First-principles data

DD-r2SCAN gives P on C's site next to Sc on Si's site in 4H-SiC in P63mc (in its lowest form at each charge) (remark: not checked against measurements) a (+/0) thermodynamic transition level above the valence band edge of 0.51 eV, a pressure coefficient of the energy separation from the VBM up to the (+1/0) level of 4 meV/GPa and a pressure coefficient of the (+1/0) transition level relative to the conduction band, as depth below the CBM of -1 meV/GPa.

DD-RSH-CAM predicts that interstitial Pt in ZrSiO4 in I41/amd (remark: a lower state may be missing; spin-orbit coupling matters here, and is left out; less sure for a partly filled d or f shell; this method missed its lab check) has a (0/2-) thermodynamic transition level above the valence band edge of 6.08 eV and a (0/2-) thermodynamic transition level below the conduction band edge of 1.92 eV.

DD-r2SCAN gives Ca on La's site in rhombohedral LaAlO3 in R-3c (in its lowest form at each charge) (remark: not checked against measurements) a (0/-) thermodynamic transition level above the valence band edge of 0.67 eV.

rev-vdW-DF2 predicts that Mn on Mo's site beside an adatom of H in free-standing monolayer 2H-MoTe2 (remark: the same atoms are lower as another defect; such values missed their lab check) has a (-/2-) thermodynamic transition level above the valence band edge of 1.76 eV, a (-/2-) thermodynamic transition level below the conduction band edge of -0.65 eV and a defect level ε(-1/-2) with respect to the vacuum level of -3.32 eV.

G0W0@r2SCAN + r2SCAN+rVV10 relaxation energies gives a Cl interstitial in GeAsSe in #52 (remark: a lower state may be missing; a charge may not be stable; not converged with the cell's size; not checked against measurements) a (+/0) thermodynamic transition level above the valence band edge of 1.44 eV and a (0/-) thermodynamic transition level above the valence band edge of 1.38 eV.

r2SCAN with HSE06 band edges gives Pt on the Ti site in tetragonal BaTiO3 in #99 (remark: the perfect host is probably unstable at 0 K; spin-orbit coupling matters here, and is left out; less sure for a partly filled d or f shell; a charge may not be stable; the host's gap is unsure) a (-/2-) thermodynamic transition level above the valence band edge of 2.75 eV and a (-/2-) thermodynamic transition level below the conduction band edge of 0.56 eV.

DD-r2SCAN gives Mn on the Al site in wurtzite AlN in #186 (M_tot = 2 μ_B at q = +2, M_tot = 3 μ_B at q = +1) a (2+/+) thermodynamic transition level above the valence band edge of 0.97 eV and a (2+/+) thermodynamic transition level below the conduction band edge of 5.68 eV.

HSE06 + a hydrogenic model with r2SCAN's band mass predicts that F on the O site in ordered Mg0.5Zn0.5O in #26 (ordered alloy, 2a site coordinated by 2 Mg and 2 Zn at an average distance of 1.98 Å) (remark: the host's gap may be too narrow; this method missed its lab check) has a (+/0) thermodynamic transition level above the valence band edge of 3.78 eV and a (+/0) thermodynamic transition level below the conduction band edge of 0.08 eV.

hybrid DFT (HSE06) gives Cr on B's site in Al7BN8 in Cm (an ordered alloy) (remark: less sure for a partly filled d or f shell; the carriers may be the host's own; a charge may not be stable; the host's gap may be too narrow; this method missed its lab check) a (-/2-) thermodynamic transition level above the valence band edge of 4.64 eV and a (-/2-) thermodynamic transition level below the conduction band edge of 0.40 eV.

DD-RSH-CAM predicts that Sn on Nb's site in ferroelectric LiNbO3 in R3c (remark: the carriers may be the host's own; a charge may not be stable; this method missed its lab check) has a (3+/2+) thermodynamic transition level above the valence band edge of 1.80 eV and a (3+/2+) thermodynamic transition level below the conduction band edge of 4.39 eV.

DFT (r2SCAN) gives Zn on the Ge site in tetragonal GeO2 (M_tot = 1 μ_B at q = -1, M_tot = 0 μ_B at q = -2) (remark: this method missed its lab check) a (-/2-) thermodynamic transition level above the valence band edge of 0.60 eV and a (-/2-) thermodynamic transition level below the conduction band edge of 1.90 eV.

hybrid DFT (HSE06) predicts that a vacancy of Al in theta-Al2O3 in C2/m (on the Al site with 4 O neighbours at a mean 1.77 Å, net spin 2 μB at charge -1 and 1 μB at charge -2, in a metastable form at charge -2) has a (-/2-) thermodynamic transition level above the valence band edge of 2.42 eV and a (-/2-) thermodynamic transition level below the conduction band edge of 4.16 eV.

HISS gives Mg on Ga's site next to interstitial H in zinc-blende GaAs in F-43m (net spin 1 μB at charge -1 and 0 μB at charge -2, in a metastable form at charge -1) (remark: one charge is never the lowest (negative U); the pair isn't bound at some charges; this method missed its lab check) a (-/2-) thermodynamic transition level above the valence band edge of 0.45 eV and a (-/2-) thermodynamic transition level below the conduction band edge of 1.27 eV.

r2SCAN with HSE06 band edges + a polaron self-interaction correction predicts that Cd on the Hf site in zircon-type HfSiO4 (remark: a charge may not be stable; the host's gap may be too narrow; the carriers probably lie mostly on the host's atoms) has a (-/2-) thermodynamic transition level above the valence band edge of 1.49 eV and a (-/2-) thermodynamic transition level below the conduction band edge of 5.75 eV.

hybrid DFT (HSE06) predicts that a F interstitial paired with S on the O site in monoclinic HfO2 in #14 (minimum-energy configuration at every charge state) (remark: not checked against measurements) has a (+/-) thermodynamic transition level above the valence band edge of 2.77 eV, a pressure coefficient of the energy separation from the VBM up to the (+1/-1) level of -19 meV/GPa and a pressure coefficient of the (+1/-1) transition level relative to the conduction band, as depth below the CBM of 19 meV/GPa.

r2SCAN with HSE06 band edges predicts that Ba on the Nb site in B-Nb2O5 (remark: the host's gap is unsure; the carriers probably lie mostly on the host's atoms) has a (3+/+) thermodynamic transition level above the valence band edge of 1.32 eV, a (3+/+) thermodynamic transition level below the conduction band edge of 2.75 eV, a (+/0) thermodynamic transition level above the valence band edge of 1.40 eV, a (+/0) thermodynamic transition level below the conduction band edge of 2.66 eV, a (0/-) thermodynamic transition level above the valence band edge of 1.80 eV and a (0/-) thermodynamic transition level below the conduction band edge of 2.26 eV.

r2SCAN+rVV10 with HSE06 band edges predicts that interstitial Pd in MgZnSe2 in P-4m2 (an ordered alloy) (remark: a lower state may be missing; less sure for a partly filled d or f shell; the host's gap may be too narrow) has a (2+/+) thermodynamic transition level above the valence band edge of 0.30 eV, a (2+/+) thermodynamic transition level below the conduction band edge of 2.64 eV, a (+/0) thermodynamic transition level above the valence band edge of 0.81 eV and a (+/0) thermodynamic transition level below the conduction band edge of 2.13 eV.

DD-r2SCAN gives a H interstitial paired with a substitutional Pt impurity in diamond cubic Si in #227 (minimum-energy configuration at every charge state) a (+/0) thermodynamic transition level above the valence band edge of 0.31 eV, a pressure coefficient of the energy separation from the VBM up to the (+1/0) level of 1 meV/GPa and a pressure coefficient of the (+1/0) transition level relative to the conduction band, as depth below the CBM of -18 meV/GPa.

DD-r2SCAN predicts that F on the O site in ordered Hf0.5Zr0.5O2 in #7 (on the O sublattice with 1 Hf and 2 Zr neighbours, average bond length 2.11 Å, total magnetization 0 μB for q = +1 and 1 μB for q = 0, in a metastable structure at q = +1) has a (+/0) thermodynamic transition level above the valence band edge of 5.64 eV and a (+/0) thermodynamic transition level below the conduction band edge of 0.69 eV.

DD-RSH-CAM predicts that Re on the Al site in YAG (Y3Al5O12) in #230 (substitutional site 16a, coordination number 6 with O ligands, mean bond length at the site 1.92 Å) (remark: spin-orbit coupling matters here, and is left out; less sure for a partly filled d or f shell; the host's gap may be too wide) has a (0/2-) thermodynamic transition level above the valence band edge of 7.04 eV and a (0/2-) thermodynamic transition level below the conduction band edge of 1.04 eV.

hybrid DFT (HSE06) predicts that Cu on Si's site in Si2N2O in Cmc21 (net spin 2 μB at charge -1 and 1 μB at charge -2) has a (-/2-) thermodynamic transition level above the valence band edge of 2.59 eV and a (-/2-) thermodynamic transition level below the conduction band edge of 4.01 eV.

HISS predicts that interstitial Te in zinc-blende CdTe in F-43m (net spin 0 μB at charge +2 and 1 μB at charge +1) (remark: the same atoms are lower as another defect; this method missed its lab check) has a (2+/+) thermodynamic transition level above the valence band edge of 0.21 eV and a (2+/+) thermodynamic transition level below the conduction band edge of 1.64 eV.

hybrid DFT (HSE06) gives Re on the Mg site in rock-salt MgO (M_tot = 1 μ_B at q = 0, M_tot = 0 μ_B at q = -1) a (0/-) thermodynamic transition level above the valence band edge of 5.51 eV and a (0/-) thermodynamic transition level below the conduction band edge of 1.03 eV.

G0W0@r2SCAN + r2SCAN relaxation energies gives Pt on Al's site in ScAl7N8 in Cm (an ordered alloy, on the 2a site with 4 N neighbours at a mean 1.91 Å) (remark: spin-orbit coupling matters here, and is left out; less sure for a partly filled d or f shell; the host's gap may be too narrow; not converged with the cell's size; not checked against measurements) a (2+/+) thermodynamic transition level above the valence band edge of 1.09 eV and a (+/0) thermodynamic transition level above the valence band edge of 2.05 eV.